DFT results

We ran HISS on V_O with added N near the a-SiO<sub>2</sub>/a-InGaZnO<sub>4</sub> interface (model 2) (0.5 Å into the a-InGaZnO<sub>4</sub> from interface 1) (remark: one site in one model; includes a wider rearrangement of the stack; a lower structure may be missing; not checked against measurements) and found that its energy change on passivation, atoms exchanged with N<sub>2</sub> molecules, Fermi level at midgap of amorphous InGaZnO<sub>4</sub> (negative if exothermic) is 3.13 eV and its ΔE of the reaction defect + NH<sub>3</sub> → passivated defect + 3/2 H<sub>2</sub> at E<sub>F</sub> = midgap of amorphous InGaZnO<sub>4</sub> (ΔE < 0 exothermic) is 4.36 eV.

We ran HISS on O-deficient site (V_O) with added N close to the a-HfO<sub>2</sub>/a-In<sub>3</sub>GaZn<sub>2</sub>O<sub>8</sub> interface (0.0 Å into the a-HfO<sub>2</sub> from interface 2) (remark: one site in one model; includes a wider rearrangement of the stack; a lower structure may be missing; not checked against measurements) and found that its energy change on passivation, atoms exchanged with N<sub>2</sub> molecules, Fermi level at midgap of amorphous In<sub>3</sub>GaZn<sub>2</sub>O<sub>8</sub> (negative if exothermic) is 2.26 eV and its ΔE of the reaction defect + NH<sub>3</sub> → passivated defect + 3/2 H<sub>2</sub> at E<sub>F</sub> = midgap of amorphous In<sub>3</sub>GaZn<sub>2</sub>O<sub>8</sub> (ΔE < 0 exothermic) is 3.49 eV.

We ran HISS on O-deficient site (V_O) with added N close to the a-HfO<sub>2</sub>/a-InGaZn<sub>4</sub>O<sub>7</sub> interface (0.6 Å into the a-InGaZn<sub>4</sub>O<sub>7</sub> from interface 1) (remark: one site in one model; a nearby site is lower; a lower state of another sort isn't counted; includes a wider rearrangement of the stack; a lower structure may be missing; its depth differs with its charge; not checked against measurements) and found that its energy change on passivation, atoms exchanged with N<sub>2</sub> molecules, Fermi level at midgap of amorphous InGaZn<sub>4</sub>O<sub>7</sub> (negative if exothermic) is 2.73 eV and its ΔE of the reaction defect + NH<sub>3</sub> → passivated defect + 3/2 H<sub>2</sub> at E<sub>F</sub> = midgap of amorphous InGaZn<sub>4</sub>O<sub>7</sub> (ΔE < 0 exothermic) is 3.96 eV.

When O-deficient site (V_O) with added N close to the a-Al<sub>2</sub>O<sub>3</sub>/a-InGa<sub>3</sub>Zn<sub>2</sub>O<sub>8</sub> interface (1.2 Å into the a-Al<sub>2</sub>O<sub>3</sub> from interface 1) is calculated with HISS (remark: one site in one model; a nearby site is lower; a lower state of another sort isn't counted; includes a wider rearrangement of the stack; a lower structure may be missing; not checked against measurements), the energy change on passivation, atoms exchanged with N<sub>2</sub> molecules, Fermi level at midgap of amorphous InGa<sub>3</sub>Zn<sub>2</sub>O<sub>8</sub> (negative if exothermic) is 2.63 eV and the ΔE of the reaction defect + NH<sub>3</sub> → passivated defect + 3/2 H<sub>2</sub> at E<sub>F</sub> = midgap of amorphous InGa<sub>3</sub>Zn<sub>2</sub>O<sub>8</sub> (ΔE < 0 exothermic) is 3.86 eV.

When a near-interface O vacancy with N incorporated in an amorphous Al<sub>2</sub>O<sub>3</sub>/bixbyite In<sub>2</sub>O<sub>3</sub>(001) stack (in the bixbyite In<sub>2</sub>O<sub>3</sub> region, d = 0.0 Å from interface 1) is calculated with HISS (remark: one site in one model; includes a wider rearrangement of the stack; not checked against measurements), the defect passivation energy for atom exchange with N<sub>2</sub> molecules at a mid-gap Fermi level in bixbyite-type In<sub>2</sub>O<sub>3</sub> (negative when exothermic) is 2.00 eV and the passivation reaction energy (negative if exothermic) from NH3, releasing 3/2 H2 (Fermi level at mid-gap of bixbyite In2O3) is 3.23 eV.

We ran r2SCAN meta-GGA on an O vacancy with added N near the interface of amorphous Al2O3 on amorphous InGaZn4O7 (0.2 Å into the amorphous Al2O3 from interface 1) (remark: one site in one model; a nearby site is lower; a lower state of another sort isn't counted; a lower structure may be missing; not checked against measurements) and found that its energy change on passivation, atoms exchanged with N<sub>2</sub> molecules, Fermi level at midgap of amorphous InGaZn<sub>4</sub>O<sub>7</sub> (negative if exothermic) is 1.56 eV and its ΔE of the reaction defect + NH<sub>3</sub> → passivated defect + 3/2 H<sub>2</sub> at E<sub>F</sub> = midgap of amorphous InGaZn<sub>4</sub>O<sub>7</sub> (ΔE < 0 exothermic) is 2.55 eV.

We ran HSE06 hybrid DFT on O-deficient site (V_O) with added N close to the a-Al<sub>2</sub>O<sub>3</sub>/a-InGaZnO<sub>4</sub> interface (5.1 Å into the a-Al<sub>2</sub>O<sub>3</sub> from interface 2) (remark: one site in one model; includes a wider rearrangement of the stack; a lower structure may be missing; an unsure charge correction; not checked against measurements) and found that its energy change on passivation, atoms exchanged with N<sub>2</sub> molecules, Fermi level at midgap of amorphous InGaZnO<sub>4</sub> (negative if exothermic) is 2.37 eV and its ΔE of the reaction defect + NH<sub>3</sub> → passivated defect + 3/2 H<sub>2</sub> at E<sub>F</sub> = midgap of amorphous InGaZnO<sub>4</sub> (ΔE < 0 exothermic) is 3.49 eV.

When an O vacancy with added N near the interface of SiO2 on Si3N4 (0.2 Å into the amorphous Si3N4 from interface 1) is calculated with HISS (remark: one site in one model; not checked against measurements), the energy change on passivation, atoms exchanged with N<sub>2</sub> molecules, Fermi level at midgap of amorphous Si<sub>3</sub>N<sub>4</sub> (negative if exothermic) is -1.20 eV and the ΔE of the reaction defect + NH<sub>3</sub> → passivated defect + 3/2 H<sub>2</sub> at E<sub>F</sub> = midgap of amorphous Si<sub>3</sub>N<sub>4</sub> (ΔE < 0 exothermic) is 0.03 eV.